First-principles data

Task: estimate the r2SCAN+DMFT at 600 K with a fixed double counting, paramagnetic, with an assumed rate for phonons result for Fe4CoB2P [I4/mcm].
Answer: ρ_DMFT(600 K) 113 μΩ cm

Q: What does time-dependent r2SCAN give for YB₆ [Pm-3m]?
A: The position of the main maximum of −Im(1/ε) in TD-DFT is 20.9 eV.

Q: What does HSE06, of the electrons alone, at long wavelengths give for W₂CuYO₈ [P2/c]?
A: The birefringence is 0.221 and the index of refraction is 2.137.

Q: What does DFT-r2SCAN give for the (101) surface of DyPtSi [Pnma]?
A: The work function is 3.0 eV.

Q: What does HSE06, with r2SCAN's spin-orbit correction give for Ge₄SiTe₆ [Cc]?
A: The computed photodiode E_g is 0.93 eV.

Task: estimate the Boltzmann equation in r2SCAN+U result for Ni₂Te₃O₈ [C2/c].
Answer: relative contribution of phonon coherences to the lattice thermal conductivity at room temperature (BTE, r2SCAN+U) 10.07 % and mean relative phonon linewidth at room temperature (r2SCAN+U) 2.2 %

Q: What does DFT-r2SCAN give for Cu2MnSiS4 [I-4]?
A: The atomic volume is 18 Å^3/atom.

Q: What does r2SCAN+rVV10 give for In4SbP3 [P-43m]?
A: The B_0 is 63 GPa.